Computed values

Calculations on the (010) facet of baddeleyite-type NbNO (10.0-Å-thick slab) with PBEsol yield a mean nearest-neighbor separation of 1.966 Å, a z_max − z_min of the slab's atomic positions of 8.990 Å and a shortest interatomic distance d_min of 1.874 Å.
Calculations on the (100) facet of MnGaSn (space group P4/nmm, #129) (10.1-Å-thick slab) with LDA yield a mean nearest-neighbor separation of 2.509 Å, a z_max − z_min of the slab's atomic positions of 8.574 Å and a shortest interatomic distance d_min of 2.409 Å.
Calculations on the (010) facet of B₂NAs (space group C2/m, #12) (5.2-Å-thick slab) with PBE yield a mean nearest-neighbor separation of 1.574 Å, a z_max − z_min of the slab's atomic positions of 4.546 Å and a shortest interatomic distance d_min of 1.359 Å.
Calculations on the (112̄0) facet of calcium carbodiimide (space group R3̄m, #166) (7.4-Å-thick slab) with PBE yield a mean nearest-neighbor separation of 1.520 Å, a z_max − z_min of the slab's atomic positions of 5.503 Å and a shortest interatomic distance d_min of 1.235 Å.
Calculations on the (112̄0) facet of potassium lutetium tetrafluoride (space group R3̄m, #166) (7.7-Å-thick slab) with PBEsol yield a mean nearest-neighbor separation of 2.210 Å, a z_max − z_min of the slab's atomic positions of 6.312 Å and a shortest interatomic distance d_min of 2.080 Å.
Calculations on the (110) facet of ordered In₀.₅Ga₀.₅Se (space group P4/mmm, #123) (11.5-Å-thick slab) with PBE yield a mean nearest-neighbor separation of 2.805 Å, a z_max − z_min of the slab's atomic positions of 9.102 Å and a shortest interatomic distance d_min of 2.678 Å.
Calculations on the (112̄0) facet of ordered Ta₀.₂₅Nb₀.₇₅N (space group P6̄m2, #187) (4.5-Å-thick slab) with PBE yield a mean nearest-neighbor separation of 2.032 Å, a z_max − z_min of the slab's atomic positions of 2.987 Å and a shortest interatomic distance d_min of 1.993 Å.
Calculations on a 2D sheet of ordered Sb₂Te₀.₂₅S₂.₇₅ with LDA yield a mean nearest-neighbor separation of 2.530 Å, a distance between the outermost atomic planes of 5.048 Å, a unit cell dimension a of 7.628 Å, a b of 10.63 Å, a mean Te–neighbor distance (3 nearest neighbors) of 3.021 Å and a mean S–neighbor distance (3 nearest neighbors) of 2.670 Å.
Calculations on the (001) facet of pyrite copper disulphide (8.6-Å-thick slab) with PBEsol yield a mean nearest-neighbor separation of 2.151 Å, a z_max − z_min of the slab's atomic positions of 6.970 Å and a shortest interatomic distance d_min of 2.044 Å.
With LDA, we obtain for the (010) facet of Fe₃CoPdNi (space group Amm2, #38) (5.3-Å-thick slab) a mean nearest-neighbor separation of 2.417 Å, a z_max − z_min of the slab's atomic positions of 3.782 Å and a shortest interatomic distance d_min of 2.335 Å.
With PBEsol, we obtain for the (100) facet of ordered Ga₀.₅Al₀.₅N (space group Pmn2₁, #31) (9.4-Å-thick slab) a mean nearest-neighbor separation of 1.861 Å, a z_max − z_min of the slab's atomic positions of 7.962 Å and a shortest interatomic distance d_min of 1.790 Å.
Calculations on the (001) facet of nickel monophosphide (space group Pbca, #61) (8.9-Å-thick slab) with PBEsol yield a mean nearest-neighbor separation of 2.193 Å, a z_max − z_min of the slab's atomic positions of 7.596 Å and a shortest interatomic distance d_min of 2.162 Å.